First-principles data

Cs2NaIrF6 (Fm-3m) | r²SCAN+rVV10 | volumetric mass density 6.06 g/cm^3 | energy above the lowest-energy combination of other phases -21 meV/atom | E_coh 4.15 eV atom⁻¹
YSiF7 (P2_1) | r2SCAN | heat of formation -3.89 eV atom⁻¹
KV5Se8 (C2/m) | PBEsol | volumetric mass density 5.94 g/cm^3 | DOS(E_F) 0.50 per eV per atom
KLa(CO3)2 (P-42_1m) | r2SCAN | volumetric mass density 3.03 g/cm^3 | E_coh 5.93 eV atom⁻¹